Computed values

crystal	system	method	remark	reaction energy from the separated reactants to the separated products [eV]
amorphous SiO<sub>2</sub> surface bearing 4.1 OH groups per nm²	reaction [C2H3O2]* + Ru(C6H6)(chd) → [C2H3O2]Ru(C6H6)* + chd (Ru(C6H6)(chd) = (benzene)(1,3-cyclohexadiene)ruthenium) at a full inhibitor layer of acetic acid (bound by AcOH + OH* → C2H3O2* + H2O; 3.4 per nm²), less one molecule per cell,, 1.45 nm² surface unit cell	rev-vdW-DF2//r2SCAN+rVV10	not checked against measurements; one patch of a glass that a learned potential made; other bonds change too; the slab has a lower form	0.37